Simulation summary

Crystal	Space group	System	Theory	Remark	Result	experiment
orthorhombic Cu2ZnPbTe4	Aem2	-	r2SCAN meta-GGA	-	density 6.377 g/cm³; mean distance to the nearest neighbour 2.625 Å; lattice constant a 8.870 Å; lattice constant b 8.639 Å; lattice constant c 12.37 Å; mean distance from the Pb site to its 4 nearest neighbours 2.988 Å	-
rhombohedral SrFeSb2O6	R3	-	GGA-PBEsol	-	density 5.534 g/cm³; mean distance to the nearest neighbour 2.047 Å; lattice constant a 5.470 Å; lattice constant c 16.77 Å; mean distance from the Sr site to its 6 nearest neighbours 2.598 Å	-
Cs2NaFeF6	Fm-3m	-	HSE06 hybrid DFT	-	density 4.472 g/cm³; mean distance to the nearest neighbour 2.239 Å; lattice constant a 8.799 Å; mean distance from the Fe site to its 6 nearest neighbours 1.958 Å	a = 8.739 Å (cubic elpasolite, high-pressure form)
trigonal Pd2AgCu2In	P3m1	-	GGA-PBEsol	-	density 10.47 g/cm³; mean distance to the nearest neighbour 2.633 Å; lattice constant a 4.345 Å; lattice constant c 5.457 Å; mean distance from the Pd site to its first shell of neighbours 2.797 Å	-
trigonal PbGeSeO6	P312	-	r2SCAN meta-GGA	-	density 6.530 g/cm³; mean distance to the nearest neighbour 1.904 Å; lattice constant a 4.932 Å; lattice constant c 5.491 Å; mean distance from the Se site to its 6 nearest neighbours 1.813 Å	-
Cd2Pb4Se3S3	P1	-	r2SCAN meta-GGA	-	density 7.310 g/cm³; mean distance to the nearest neighbour 2.790 Å; lattice constant a 6.105 Å; lattice constant b 7.191 Å; lattice constant c 8.346 Å; mean distance from the Pb site to its 4 nearest neighbours 2.964 Å	-
hexagonal EuGaSi	P6_3/mmc	-	GGA-PBEsol	-	density 6.629 g/cm³; mean distance to the nearest neighbour 2.631 Å; lattice constant a 4.123 Å; lattice constant c 17.00 Å; mean distance from the Si site to its 3 nearest neighbours 2.398 Å	-
tetragonal NaSrHfNbO6	P4_2/mmc	-	HSE06 hybrid DFT	-	density 6.093 g/cm³; mean distance to the nearest neighbour 2.150 Å; lattice constant a 5.686 Å; lattice constant c 8.059 Å	-
rhombohedral CdZn3S3Se	R3m	-	r2SCAN meta-GGA	-	density 5.620 g/cm³; mean distance to the nearest neighbour 2.582 Å; lattice constant a 3.688 Å; lattice constant c 36.40 Å; mean distance from the Zn site to its 6 nearest neighbours 2.585 Å	-
rhombohedral PdAgSn6	R-3	-	r2SCAN meta-GGA	-	density 7.695 g/cm³; mean distance to the nearest neighbour 2.702 Å; lattice constant a 6.660 Å; lattice constant c 15.61 Å; mean distance from the Ag site to its 6 nearest neighbours 2.858 Å	-
Hg2TeS	P4/mmm	-	r2SCAN meta-GGA	-	density 9.326 g/cm³; mean distance to the nearest neighbour 2.910 Å; lattice constant a 4.142 Å; lattice constant c 5.821 Å; mean distance from the Hg site to its 6 nearest neighbours 2.923 Å	-
tetragonal CuSn5Sb4	I4/mmm	-	r2SCAN meta-GGA	-	density 6.978 g/cm³; mean distance to the nearest neighbour 2.900 Å; lattice constant a 4.262 Å; lattice constant c 29.98 Å; mean distance from the Cu site to its 6 nearest neighbours 2.887 Å	-
rhombohedral nickel titanate (NiTiO3)	R32	ordering with R32 symmetry, 12% of pairs unlike	r2SCAN meta-GGA	-	density 5.010 g/cm³; mean distance to the nearest neighbour 1.914 Å; lattice constant a 5.068 Å; lattice constant c 27.64 Å	NiTiO3 (hexagonal, R-3): density 5 g/cm³ (298 K)
SrCa3Po4	Pm-3m	-	HSE06 hybrid DFT	-	density 5.960 g/cm³; mean distance to the nearest neighbour 3.313 Å; lattice constant a 6.625 Å; mean distance from the Ca site to its 6 nearest neighbours 3.313 Å	-
Zn2Si2PSb2As	P1	P1 order with 50% unlike pairs	HSE06 hybrid DFT	-	density 4.691 g/cm³; mean distance to the nearest neighbour 2.402 Å; lattice constant a 6.947 Å; lattice constant b 6.998 Å; lattice constant c 8.210 Å	-
monoclinic Hf3CoBi	P2_1/m	-	r2SCAN meta-GGA	-	density 12.85 g/cm³; mean distance to the nearest neighbour 2.622 Å; lattice constant a 7.640 Å; lattice constant b 3.918 Å; lattice constant c 7.661 Å; β of the conventional cell 115.1 °	-
rhombohedral VSi4C5	R3m	-	GGA-PBEsol	-	density 3.518 g/cm³; mean distance to the nearest neighbour 1.890 Å; lattice constant a 3.082 Å; lattice constant c 38.45 Å; mean distance from the V site to its 4 nearest neighbours 1.949 Å	-
orthorhombic CoAuIn	Imma	-	r2SCAN meta-GGA	-	density 10.88 g/cm³; mean distance to the nearest neighbour 2.659 Å; lattice constant a 5.461 Å; lattice constant b 6.774 Å; lattice constant c 6.117 Å; mean distance from the Co site to its 10 nearest neighbours 2.673 Å	-
orthorhombic ZrNb3AlN5	Imm2	-	GGA-PBEsol	-	density 7.485 g/cm³; mean distance to the nearest neighbour 2.131 Å; lattice constant a 3.000 Å; lattice constant b 4.357 Å; lattice constant c 15.85 Å; mean distance from the Al site to its 6 nearest neighbours 2.072 Å	-
monoclinic HgPbZn8Se6Te4	C2	-	HSE06 hybrid DFT	-	density 5.811 g/cm³; mean distance to the nearest neighbour 2.558 Å; lattice constant a 5.983 Å; lattice constant b 30.60 Å; lattice constant c 5.980 Å; β of the conventional cell 91.03 °	-
Mg2Ge3ZnO6	Pm	-	r2SCAN+rVV10	-	density 4.580 g/cm³; mean distance to the nearest neighbour 1.911 Å; lattice constant a 4.637 Å; lattice constant b 3.089 Å; lattice constant c 10.88 Å; β of the conventional cell 95.32 °	-
cubic IrSn2	Fm-3m	+1.6% biaxial strain parallel to (001)	r2SCAN meta-GGA	-	density 10.87 g/cm³; mean distance to the nearest neighbour 2.774 Å; shortest distance from Ir to its first shell of neighbours 2.774 Å; longest distance from Ir to its first shell of neighbours 2.774 Å; strain normal to the (001) plane -1.750 %	-
tetragonal HfZrAg	I4mm	-	r2SCAN meta-GGA	-	density 10.04 g/cm³; mean distance to the nearest neighbour 2.994 Å; lattice constant a 3.231 Å; lattice constant c 11.96 Å; shortest distance from Ag to another atom 2.961 Å	-
rhombohedral CdGd3O	R-3m	-	GGA-PBEsol	-	density 9.166 g/cm³; mean distance to the nearest neighbour 2.583 Å; lattice constant a 6.737 Å; lattice constant c 8.299 Å; mean distance from the Cd site to its 12 nearest neighbours 3.375 Å	-
orthorhombic In2Ga2SbTe3	Imm2	-	GGA-PBEsol	-	density 6.860 g/cm³; mean distance to the nearest neighbour 2.912 Å; lattice constant a 5.958 Å; lattice constant b 5.981 Å; lattice constant c 11.87 Å; mean distance from the Ga site to its 6 nearest neighbours 2.956 Å	-
rhombohedral MgVN2	R-3m	(11-20)-layered antiferromagnetic order	GGA-PBEsol	-	density 4.761 g/cm³; mean distance to the nearest neighbour 2.054 Å	-
monoclinic Cu3BiTe4	C2/m	-	r2SCAN meta-GGA	-	density 7.550 g/cm³; mean distance to the nearest neighbour 2.699 Å; lattice constant a 11.16 Å; lattice constant b 8.251 Å; lattice constant c 4.354 Å; β of the conventional cell 93.61 °	-
tetragonal Pd2NiSn	P4/nmm	-	GGA-PBEsol	-	density 11.07 g/cm³; mean distance to the nearest neighbour 2.660 Å; lattice constant a 4.011 Å; lattice constant c 7.275 Å; mean distance from the Pd site to its first shell of neighbours 2.804 Å	-
HfPd4In3	R-3m	-	r2SCAN meta-GGA	-	density 11.20 g/cm³; mean distance to the nearest neighbour 2.784 Å; lattice constant a 4.640 Å; lattice constant c 22.62 Å; mean distance from the In site to its first shell of neighbours 2.989 Å	-
YMn3Ni2	P6/mmm	-	GGA-PBEsol	not the ground state	density 7.761 g/cm³; mean distance to the nearest neighbour 2.460 Å; lattice constant a 4.740 Å; lattice constant c 4.081 Å; mean distance from the Mn site to its 8 nearest neighbours 2.413 Å	-
rhombohedral platinum (Pt)	R-3m	-	GGA-PBEsol	-	density 21.46 g/cm³; mean distance to the nearest neighbour 2.741 Å; lattice constant a 2.741 Å; lattice constant c 20.89 Å; shortest distance from Pt to another atom 2.741 Å	Pt (Fm-3m): density 21.45 g/cm³ (pure)
monoclinic Mg2Pb2Zn3S7	Cm	-	r2SCAN meta-GGA	-	density 4.419 g/cm³; mean distance to the nearest neighbour 2.412 Å; lattice constant a 29.00 Å; lattice constant b 3.957 Å; lattice constant c 5.895 Å; β of the conventional cell 101.0 °	-